Simulation summary

- WFeCo (Imma): DFT (r2SCAN) net moment 1.3 μB/atom
- rhombohedral Y2Fe4Co13 (R3m, no. 160): DFT (r2SCAN) net moment 1.7 μB/atom